Computed values

r2SCAN run on amorphous In-Ga-Zn oxide (In:Ga:Zn = 5:1:6), O atom (bonded to 2 In and 2 Zn; 3.12 Å from the defect) at an O vacancy holding one H (charge -1; as H on metal; the missing O was bonded to 4 Zn; nearest metals Zn at 1.8 Å, Zn at 1.9 Å, Zn at 2.1 Å, Zn at 2.1 Å and Ga at 3.5 Å) (remark: such values missed their lab check; a learned potential made the glass; it may ionize in a larger cell; metals trap two of the electrons, and in HSE06 such forms are almost never as stable as charge +1) finished: ¹⁷O QCC (C_Q) = -1.71 MHz, quadrupolar asymmetry = 0.33
PBE0-D3(BJ) on r2SCAN+rVV10 geometries run on amorphous Y2Si2O7, one triplet O2 molecule, at one cell's bottleneck, in a ring of 2 Y, 3 Si and 5 O atoms, centred 1.28 Å from the nearest atom of the undisturbed glass, closest contact O to O 2.30 Å (remark: not checked against measurements; a learned potential made the glass; bonds of the glass change; the search can miss sites where the gas takes an electron or reacts; the gas is partly an ion, which semilocal DFT favours; a lower path may be missing) finished: percolation barrier for permeation through the glass, measured from the free gas = 3.41 eV, migration barrier from the lowest-energy site to the highest saddle point on the most favorable path through the glass = 2.89 eV
r2SCAN+rVV10 on r2SCAN geometries run on hexagonal Re (rhenium) in P63/mmc, mode I cleavage on (10-11), cut between atomic planes 1.75 Å apart (remark: not checked against measurements; in r2SCAN the structure is unstable, or nearly so, even before it's strained) finished: relaxed cleavage energy (sum over both faces, 1×1 cell) = 8.02 J/m^2, unrelaxed work of separation (both surfaces combined) = 8.22 J/m^2, peak cohesive stress in unrelaxed cleavage, approximated by the stress at r2SCAN's peak-stress opening = 50.8 GPa
DD-PBE0 on HSE06 geometries run on InP (indium monophosphide), Si(In)–V(P), charge +1, spin 1/2, about Cs symmetry, nucleus: In with 3 P at 2.59 to 2.67 Å and 1 In at 3.22 Å, 4.13 Å from the atom with the most spin, mean of 2 alike (remark: the isotropic part lacks core polarization) finished: ¹¹⁵In isotropic hyperfine constant = 230 MHz, anisotropic ¹¹⁵In hyperfine interaction constant b (A∥ = a + 2b) = 6.71 MHz
PBEsol ΔSCF on r2SCAN+rVV10 geometries run on p(2×2) asymmetric-dimer reconstruction of clean Ge(100), N atom (in C4H13N2Si; bonded to 2 C and Si) of the adsorbed product of the step SiH(NMe2)3 → SiH(NMe2)2* + NMe2*, coverage 0.78 per nm² (remark: not checked against measurements; the product may have lower forms) finished: ΔEB(N 1s) relative to gas-phase 3DMAS (N bound to 2 C and Si) = 0.13 eV
r2SCAN run on baddeleyite-type hafnium(IV) oxide, Sn(Hf)–Li(i), net spin 1 μB at charge 0 and 0 μB at charge -1, in a metastable form at charge 0 (remark: one charge is never the lowest (negative U); this method missed its lab check) finished: (0/-) thermodynamic transition level above the valence band edge = 3.31 eV, (0/-) thermodynamic transition level below the conduction band edge = 1.27 eV
r2SCAN run on low-density non-crystalline InGaZnO4 (mass density 4.75 g/cm³), O atom (bonded to 2 In and 1 Ga; 3.85 Å from the defect) at an O vacancy with one H 4.1 Å away (charge +1; as H on metal; the missing O was bonded to 2 Ga and 1 Zn; the metals nearest to the vacant site are Zn at 2.0 Å, Ga at 2.5 Å, Ga at 3.3 Å, In at 3.6 Å and In at 3.7 Å) (remark: not checked against measurements; a learned potential made the glass; includes a lasting rearrangement of the glass; without the cell's charged background, about 0.2 eV higher per unit of positive charge; with the core hole its sign may differ) finished: O 1s XPS binding energy shift (initial-state approximation) referenced to the mean of all O sites in the defect-free film = -0.39 eV, initial-state ΔBE(O 1s) vs. the same atom without the defect = 0.06 eV
a mean-field microkinetic model on RPBE//rev-vdW-DF2 (worse than guessing on published processes) run on AB-type thermal ALD of Ir on the Ir(111) surface (A = Ir(hfac)(CO)2, B = N2H4), doses: 10 Pa for 2 s then 100 Pa for 10 s, with 5 s purges, hfac: hexafluoroacetylacetonate (remark: this model missed its lab check; the model has no sink for the precursor's carbon, so any that stays limits growth; no growth of Ir; that may be false, as this functional puts deposition too far uphill) finished: net Ir GPC at 100 °C = 0.00 atoms/nm², net Ir GPC at 200 °C = 0.00 atoms/nm², net Ir GPC at 300 °C = 0.00 atoms/nm², net Ir GPC at 400 °C = 0.00 atoms/nm²
LAK on r2SCAN geometries run on amorphous In-Ga-Zn oxide (In:Ga:Zn = 1:2:1), O atom (bonded to 1 In and 2 Ga; 2.59 Å from the defect) at an O vacancy with one H 3.9 Å away (charge -1; as H on metal; the missing O was bonded to 2 Ga and 1 Zn; the metals nearest to the vacant site are Ga at 1.3 Å, Ga at 2.1 Å, In at 2.1 Å, Ga at 3.3 Å and Ga at 3.4 Å) (remark: such values missed their lab check; a learned potential made the glass; metals trap two of the electrons, and in HSE06 such forms are almost never as stable as charge +1) finished: ¹⁷O QCC (C_Q) = 4.95 MHz
PBEsol ΔSCF on r2SCAN geometries run on beta-Ga2O3 in C2/m, Ge on Ga's site next to Zn on Ga's site, charge 0, on the Ga site with 4 O at 1.84 to 1.87 Å, atom: Zn with 4 O at 1.90 to 1.97 Å, part of the defect (remark: such values missed their lab check, which had only other elements) finished: Zn 2p core-level shift with respect to Zn_Ga in the -1 charge state = 0.58 eV
r2SCAN run on cubic BaF2 (barium difluoride) in Fm-3m, fluorite-type structure, in shear on (111) along [11-2], other stresses relaxed (remark: past the first instability in r2SCAN) finished: effective elastic constant of the slowest sound wave at shear strain γ = 28% = 4.5 GPa, effective elastic constant of the slowest sound wave at shear strain γ = 31.5% = -0.4 GPa, effective elastic constant of the slowest sound wave at shear strain γ = 35% = -5.9 GPa
PBEsol ΔSCF on r2SCAN geometries run on cubic diindium trioxide, Ga(In)–Si(In), charge +1, on the In site with 6 O at 2.13 to 2.23 Å, atom: Si with 4 O at 1.67 to 1.70 Å, part of the defect (remark: such values missed their lab check; the frozen core may make Si's shifts 10 to 20% too large) finished: Si 2p core-level shift with respect to Si_In in the +1 charge state = -0.52 eV